InGa2P3 [Cm, no. 8] by HSE06@PBE → theoretical Eg^dir 1.502 eV